Simulation summary

Sb2O3F3 [Amm2] | r2SCAN+rVV10 | bulk modulus 76 GPa
BeInAsTe [R3m] | r2SCAN+rVV10 | bulk modulus 59 GPa